When the reaction Rh(EtCp)(chd)* → Rh(cyclo[C(CHCH3)CHCHCHCH])(chd)* + H* on Rh(111) precovered with 5.7 NH per nm² (1.57 nm² cell, chd: 1,3-cyclohexadiene) is calculated with rev-vdW-DF2 (remark: this method missed its lab check on clean surfaces' barriers; the barrier may be too high, as the path starts above the reactants' lowest state), the intrinsic activation energy of the surface step, from the adsorbed reactant is 1.24 eV.
We ran optB88-vdW on rev-vdW-DF2 geometries on an ordered monolayer of the alcohol C8H18O (R-OH → RO* + H*, R = octyl, H* on a surface anion) on α-Al2O3 (surface orientation (1-102), no adsorbates) (remark: not checked against measurements; a small difference, which magnifies errors) and found that its reaction energy per additional molecule as coverage goes from 2.74 to 4.11 nm⁻² (negative if favourable) is -3.0 eV.